First-principles data

[PBEsol+SOC] Y2Cu6Al [P-3m1], Sc substituting for Y, 1 in 6: density of states within about 0.4 eV of the Fermi level = 0.517 states/eV per atom
[HSE06] hexagonal Rh3BaB2 [P6/mmm, No. 191], Ni on the Rh site (Ni_Rh), 1/18 substitution: substitution energy = 1.44 eV
[r2SCAN] tetragonal NiPtCo2Fe6 [P4mm, No. 99], Al on the Fe site (Al_Fe) (next to 8 Fe), doped with 8.33% aluminum: density of states within about 0.4 eV of the Fermi level = 0.535 states/eV per atom, spin polarisation near the Fermi level = -48.86 %, net spin moment of the cell = 40.19 μB, largest spin moment on one atom = 3.107 μB
[r2SCAN] Rh2O3(II)-type Fe2O3 [Pbcn], Zn substituting for Fe, 1 in 16: lattice constant a = 7.510 Å, lattice constant b = 5.076 Å, lattice constant c = 5.235 Å, mean distance from the doped site to its 6 nearest neighbours = 2.113 Å, change in volume per atom = -0.412 %
[HSE06] trigonal Be2MgN2 [P-3m1, No. 164], neutral N vacancy (V_N), periodic cell with 45 atoms: computed widest gap near the Fermi level = 2.930 eV, computed gap between filled and empty levels = 1.037 eV, net spin moment of the cell = 1 μB, largest spin moment on one atom = 0.072 μB
[PBEsol] monoclinic NiY2F8(110) [C2/m, No. 12], 11.0 Å thin film: net moment = 0.18 μB/atom
[HSE06] rhombohedral HfV2MgO6 [R3, No. 146], Sb on the Hf site (Sb_Hf), 1/4 substitution (remark: doubtful: it includes the strain energy of another functional's geometry): substitution energy = 7.42 eV
[LDA] monoclinic YBaBSe4 [P21/m, No. 11], La on the Ba site (La_Ba), 1/8 substitution: computed widest gap near the Fermi level = 1.092 eV, computed gap between filled and empty levels = 0.000 eV